Calculated properties

formula	symmetry	functional	net moment [μB/atom]
FeIr4Cd3	P4/mmm	r2SCAN+rVV10	0.56